{"formula": "lead zirconate titanate 50/50", "sg": "R3m, #160", "case": "-3% [0001] uniaxial strain", "xc": "PBEsol", "orientationally averaged effective hole mass (harmonic average) [m_e]": 0.556, "E_strain [meV atom⁻¹]": 6.697, "tension-positive uniaxial stress [GPa]": -5.147}
{"formula": "In₃GaSe₃S", "case": "atomically thin sheet, +1.2% equibiaxial in-plane strain", "xc": "PBE", "remark": "doubtful", "orientationally averaged effective hole mass (harmonic average) [m_e]": 3.277}
{"formula": "GeSiO4", "sg": "Cmmm", "xc": "PW91", "orientationally averaged effective hole mass (harmonic average) [m_e]": 1.325, "VRH shear modulus G [GPa]": 158.9, "E_VRH [GPa]": 392.6, "νH": 0.235, "isotropic aggregate VP [km s⁻¹]": 9.475, "shear sound speed (polycrystalline) [km s⁻¹]": 5.576}
{"formula": "yttrium scandium aluminum nitride YScAlN₃", "sg": "Imm2, #44", "xc": "PBEsol", "orientationally averaged effective hole mass (harmonic average) [m_e]": 0.392}
{"formula": "SnSi2C3", "sg": "P3m1", "xc": "WC", "orientationally averaged effective hole mass (harmonic average) [m_e]": 0.482}
{"formula": "Be₃HgS₂Te₂", "sg": "R3m, #160", "xc": "r2SCAN", "orientationally averaged effective hole mass (harmonic average) [m_e]": 0.345}
{"formula": "Ga₃P₃H₂", "case": "atomically thin sheet", "xc": "PBE", "orientationally averaged effective hole mass (harmonic average) [m_e]": 0.229}
{"formula": "niobium tungsten rhenium sulfide NbW₂ReS₈", "sg": "Pmm2, #25", "case": "under uniaxial strain of +1.6% in the [001] direction, other dimensions fixed", "xc": "rev-vdW-DF2", "orientationally averaged effective hole mass (harmonic average) [m_e]": 0.711, "E_strain [meV atom⁻¹]": 3.110, "tension-positive uniaxial stress [GPa]": 3.565}
{"formula": "Na3OCl", "sg": "Pm-3m", "xc": "PBEsol", "orientationally averaged effective hole mass (harmonic average) [m_e]": 1.613}
{"formula": "InSbSe₃", "sg": "R3m, #160", "xc": "mBJ", "orientationally averaged effective hole mass (harmonic average) [m_e]": 0.619}
{"formula": "ordered Sc₀.₆In₀.₄N", "sg": "I4/mmm, #139", "xc": "PBEsol", "remark": "doubtful: the gap is so narrow that the bands may be inverted", "orientationally averaged effective hole mass (harmonic average) [m_e]": 0.475}
{"formula": "B4 magnesium sulphide", "xc": "LDA", "orientationally averaged effective hole mass (harmonic average) [m_e]": 0.668}
{"formula": "cadmium lead selenide CdPbSe₂", "sg": "P4̄m2, #115", "xc": "LAK", "orientationally averaged effective hole mass (harmonic average) [m_e]": 0.667}
{"formula": "GaScBN₃", "sg": "P3m1, #156", "xc": "optB88-vdW", "orientationally averaged effective hole mass (harmonic average) [m_e]": 0.639}
{"formula": "β-quartz germanium oxide", "xc": "mBJ", "remark": "doubtful", "orientationally averaged effective hole mass (harmonic average) [m_e]": 4.767}
{"formula": "hafnium dioxide", "sg": "C2/m, #12", "xc": "vdW-DF2", "remark": "doubtful", "orientationally averaged effective hole mass (harmonic average) [m_e]": 3.849}
{"formula": "MgLaLuO4", "sg": "I4mm", "xc": "r2SCAN", "orientationally averaged effective hole mass (harmonic average) [m_e]": 2.076}
{"formula": "Pb7S4Se3", "sg": "R-3m", "case": "+2.25% uniaxial strain along [0001]", "xc": "PBE", "orientationally averaged effective hole mass (harmonic average) [m_e]": 0.145, "E_strain [meV atom⁻¹]": 2.223, "tension-positive uniaxial stress [GPa]": 1.160}
{"formula": "ordered Sn₀.₆Si₀.₄", "sg": "Cm, #8", "xc": "LAK", "orientationally averaged effective hole mass (harmonic average) [m_e]": 0.110}
{"formula": "potassium iron hafnium oxide KFeHf₂O₆", "sg": "Amm2, #38", "xc": "LAK", "remark": "not the ground state", "orientationally averaged effective hole mass (harmonic average) [m_e]": 1.802, "maximum local spin moment [μB]": 4.061}
{"formula": "SiMoN₂Br₄", "sg": "Amm2, #38", "xc": "GLLB-SC", "orientationally averaged effective hole mass (harmonic average) [m_e]": 1.159}
{"formula": "tantalum niobium vanadium oxide TaNbV₂O₁₀", "sg": "Pm, #6", "case": "strained +1.12% in shear between [010] and [100]", "xc": "PW91", "orientationally averaged effective hole mass (harmonic average) [m_e]": 2.488, "E_strain [meV atom⁻¹]": 0.214, "shear stress [GPa]": 0.462}
{"formula": "cesium lutetium bromide Cs₃LuBr₆", "sg": "Fm3̄m, #225", "xc": "MS2", "remark": "doubtful", "orientationally averaged effective hole mass (harmonic average) [m_e]": 2.791}
{"formula": "gallium(III) nitride", "sg": "P6₃/mmc, #194", "observed": "GaN (wurtzite, P63mc): hole mass 0.8 m_e (approximate)", "xc": "MS2", "remark": "doubtful", "orientationally averaged effective hole mass (harmonic average) [m_e]": 1.664}